Calculated properties

Calculations on Hf3O5 (Cc, No. 9) with r²SCAN (remark: the magnetic order is undecided) yield a largest atomic moment of 0.34 μB, a magnetisation of 0.03 T and a size of the spin polarisation at Fermi level of 33 %.